CeAgSb2 (P4/nmm)
functional: r²SCAN+rVV10
mean Bader basin volume (Ce): 21.8 Å³
mean Bader basin volume (Ag): 20.1 Å³
mean Bader basin volume (Sb): 30.2 Å³

AlCsF₆Tl₂ (#166)
functional: r2SCAN
mean Bader basin volume (Cs): 36.6 Å³
mean Bader basin volume (Tl): 29.5 Å³
mean Bader basin volume (Al): 3.0 Å³
mean Bader basin volume (F): 14.6 Å³

Zn2FeWO6 (P21/c)
functional: r²SCAN+U
mean Bader basin volume (Zn): 9.3 Å³
mean Bader basin volume (Fe): 9.7 Å³
mean Bader basin volume (W): 8.4 Å³
mean Bader basin volume (O): 11.6 Å³

AuInMnTe₃ (#63)
functional: r²SCAN+rVV10
mean Bader basin volume (Mn): 13.3 Å³
mean Bader basin volume (Au): 25.1 Å³
mean Bader basin volume (In): 21.2 Å³
mean Bader basin volume (Te): 32.9 Å³

Al₃Ga₃La₂ (#187)
functional: r2SCAN
mean Bader basin volume (La): 23.8 Å³
mean Bader basin volume (Ga): 23.5 Å³
mean Bader basin volume (Al): 19.0 Å³

C₁₇H₁₁N₅O₂ (#2)
functional: r²SCAN+rVV10
mean Bader basin volume (C): 9.9 Å³
mean Bader basin volume (H): 6.1 Å³
mean Bader basin volume (O): 16.6 Å³
mean Bader basin volume (N): 12.4 Å³

AuBaLaSTe₂ (#63)
functional: r²SCAN+rVV10
mean Bader basin volume (Ba): 27.4 Å³
mean Bader basin volume (La): 21.8 Å³
mean Bader basin volume (Au): 25.3 Å³
mean Bader basin volume (Te): 40.4 Å³
mean Bader basin volume (S): 26.6 Å³

AlLaMg (#189)
functional: r2SCAN
mean Bader basin volume (La): 26.9 Å³
mean Bader basin volume (Mg): 10.2 Å³
mean Bader basin volume (Al): 43.5 Å³